First-principles data

r2SCAN-D4//ωB97X-D3(BJ) predicts that the gas-phase abstraction Pt(acac)2 + O → Pt(CH3C(O)CHC(CH2)O)(acac) + OH (acac: acetylacetonate) (remark: the same calculation in ωB97M-V missed its lab check on transition metals' reaction enthalpies) has a ΔrH(298 K) of -66.3 kJ/mol. r2SCAN-D4//ωB97X-D3(BJ) gives the homogeneous gas-phase silylation step WO2Cl2 + Si2Cl6 → WO2(SiCl3)Cl + SiCl4 (remark: not checked against measurements) a ΔrH(298 K) of 40.9 kJ/mol. PBE0-D3(BJ)//ωB97X-D3(BJ) predicts that the gas-phase abstraction MoH2(EtCp)2 + CH3 → MoH2(cyclo[C(CHCH3)CHCHCHCH])(EtCp) + CH4 (remark: the same calculation in ωB97M-V missed its lab check on transition metals' reaction enthalpies) has a ΔrH(298 K) of -70.5 kJ/mol. PW6B95-D3(BJ)//ωB97X-D3(BJ) predicts that the homogeneous gas reaction GeCl4 + SiHCl → GeCl3SiHCl2 (bond insertion) has a ΔrH(298 K) of -238.1 kJ/mol. r2SCAN-D4//ωB97X-D3(BJ) gives the reaction of ScHCl2 with H2 to form ScH2Cl and HCl in the gas phase (remark: the same calculation in ωB97M-V missed its lab check on transition metals' reaction enthalpies) a ΔrH(298 K) of 227.0 kJ/mol. r2SCAN-D4//ωB97X-D3(BJ) gives the vapor-phase addition of BCl3 to the tantalum complex Ta((CH3)3CN)(N(CH3)2)3 to form Ta(BCl2NC(CH3)3)(N(CH3)2)3Cl (remark: not checked against measurements; a species has a lower, rearranged form) a ΔrH(298 K) of -173.3 kJ/mol. ωB97M-V//ωB97X-D3(BJ) predicts that the vapor-phase protolysis MoOF4 + (CH3)3CNH2 -> MoO((CH3)3CNH)F3 + HF (remark: this method missed its lab check on transition metals' reaction enthalpies) has a ΔrH(298 K) of 11.8 kJ/mol, a molar Gibbs energy change on reaction at 100 °C and a pressure of 1 bar of 22.9 kJ/mol, a molar Gibbs energy change on reaction at 200 °C and a pressure of 1 bar of 26.3 kJ/mol, a molar Gibbs energy change on reaction at 300 °C and a pressure of 1 bar of 29.5 kJ/mol and a molar Gibbs energy change on reaction at 400 °C and a pressure of 1 bar of 32.8 kJ/mol. PBE0-D3(BJ)//ωB97X-D3(BJ) predicts that gas-phase ligand exchange between NbHCl4 and BH3 to form NbH2Cl3 and BH2Cl (remark: not checked against measurements) has a ΔrH(298 K) of 30.5 kJ/mol. r2SCAN-D4//ωB97X-D3(BJ) gives the vapor-phase silylation Rh(acac)(1,5-cod) + SiH2Cl2 → Rh(SiHCl2)(1,5-cod) + Hacac (Hacac: acetylacetone (enol), acac: acetylacetonate, cod: 1,5-cyclooctadiene) (remark: not checked against measurements; an atom bridges the metal and another atom in the product) a ΔrH(298 K) of 93.9 kJ/mol. PBE0-D3(BJ)//ωB97X-D3(BJ) gives the gas-phase protolysis SiBr2(OH)2 + H2O → SiBr(OH)3 + HBr a ΔrH(298 K) of -21.0 kJ/mol. PBE0-D3(BJ)//ωB97X-D3(BJ) predicts that the gas-phase reaction Ru(C2H5)Cp(CO)2 + Si(OH)3(Si(OH)3) → Ru(Si(OH)3)Cp(CO)2 + Si(OH)3(CH2CH3) (second reactant: a molecular model of an oxygen vacancy, which is an Si-Si bond; surface modeled: silica) (remark: not checked against measurements) has a ΔrH(298 K) of -150.3 kJ/mol. PW6B95-D3(BJ)//ωB97X-D3(BJ) gives the gas-phase protolysis Pt(acac)2 + (CH3)3CNH2 → Pt((CH3)3CNH)(acac) + Hacac (Hacac: acetylacetone (enol), acac: acetylacetonate) (remark: the same calculation in ωB97M-V missed its lab check on transition metals' reaction enthalpies) a ΔrH(298 K) of 141.2 kJ/mol.